With LDA+U, we obtain for wurtzite ZnO (uniaxially strained by +2% along [0001]) a strain energy of 1.981 meV/atom.

Calculations on beta-Sn (biaxial ε∥ = -0.8%, (001) plane) with PET-OMAD-S (machine-learned potential) yield a strain energy of 1.209 meV/atom and an avg. in-plane stress (+ = tension) of -0.938 GPa.

Calculations on BN in F-43m (uniaxially strained by +3% along [110], zero transverse strain) with PET-OMat-S (machine-learned potential) yield a strain energy of 13.29 meV/atom and a uniaxial normal stress (compression negative) of 23.77 GPa.

With PET-MAD-S 1.6 (machine-learned potential), we obtain for AuIn2 in Fm-3m (+1% uniaxial strain along [110]) a strain energy of 0.274 meV/atom and a uniaxial normal stress (compression negative) of 0.400 GPa.